r2SCAN+rVV10 run on C8H12FeN2O4S (Pmc2_1) finished: effective mass of electrons = 27.00 m₀
DFT (r2SCAN) run on Ag2Mg2SeO6 (C2/m) finished: effective mass of electrons = 0.55 m₀
r2SCAN+rVV10 run on BaIn2ZrCl8 (P2/m) finished: effective mass of electrons = 3.60 m₀
r2SCAN+rVV10 run on Ba2Sr2As2O (I4/mmm) finished: effective mass of electrons = 0.27 m₀
DFT (r2SCAN) run on RaB12H12 (P31c) finished: effective mass of electrons = 0.59 m₀
r2SCAN+U run on CsFeF3 (Cmmm) finished: effective mass of electrons = 32.00 m₀
r2SCAN+rVV10 run on LaCuTe2 (P2/m) finished: effective mass of electrons = 0.39 m₀
r2SCAN+rVV10 run on Ba2MgP2 (Cmc21) finished: effective mass of electrons = 0.48 m₀
DFT (r2SCAN) run on CaHg4F10 (I4/m) finished: effective mass of electrons = 0.41 m₀
r2SCAN+U+rVV10 run on KCrVCl6 (P-31c) finished: effective mass of electrons = 28.00 m₀
r2SCAN+U+rVV10 run on HgFeBrF4 (C2/m) finished: effective mass of electrons = 42.00 m₀
r2SCAN+rVV10 run on CsNaHgTe2 (I-4m2) finished: effective mass of electrons = 0.15 m₀
r2SCAN+U+rVV10 run on Co2Br3Cl (Pmm2) finished: effective mass of electrons = 8.30 m₀
r2SCAN+rVV10 run on K4Tb3ErS8 (R-3m) finished: effective mass of electrons = 0.59 m₀
DFT (r2SCAN) run on Sm2SCl4 (C2/c) finished: effective mass of electrons = 1.70 m₀
r2SCAN+rVV10 run on RaFe2Se4 (I4/m) finished: effective mass of electrons = 2.50 m₀
r2SCAN+rVV10 run on C32H26O8 (P-1) finished: effective mass of electrons = 3.70 m₀
DFT (r2SCAN) run on LaNb7O19 (P321) finished: effective mass of electrons = 3.20 m₀
r2SCAN+rVV10 run on Sb3AsS6 (Pmc2_1) finished: effective mass of electrons = 0.46 m₀
DFT (r2SCAN) run on RbRhF4 (C2/c) finished: effective mass of electrons = 3.80 m₀
r2SCAN+rVV10 run on CsRb(SH)2 (Pm) finished: effective mass of electrons = 0.43 m₀
r2SCAN+rVV10 run on Ba2TeBr2 (P-3m1) finished: effective mass of electrons = 0.57 m₀
DFT (r2SCAN) run on Na2AgPS4 (Pmn2_1) finished: effective mass of electrons = 1.20 m₀
DFT (r2SCAN) run on CsBeUN3 (P2_1/m) finished: effective mass of electrons = 5.90 m₀
DFT (r2SCAN) run on Na2NpN3 (C2/m) finished: effective mass of electrons = 13.00 m₀
r2SCAN+U+rVV10 run on Na2SrVCl6 (R3) finished: effective mass of electrons = 6.90 m₀
r2SCAN+rVV10 run on Fr4ZrSe4 (I-42m) finished: effective mass of electrons = 0.45 m₀
DFT (r2SCAN) run on Ca6Ge2NF (Fm-3m) finished: effective mass of electrons = 0.16 m₀
DFT (r2SCAN) run on TlCrPa2O8 (Cmmm) finished: effective mass of electrons = 0.83 m₀
DFT (r2SCAN) run on Ac2TiN3H (Immm) finished: effective mass of electrons = 0.38 m₀
DFT (r2SCAN) run on Na2PtH2F8 (C2/m) finished: effective mass of electrons = 7.50 m₀
r2SCAN+U run on HoMnTeO6 (C2/c) finished: effective mass of electrons = 15.00 m₀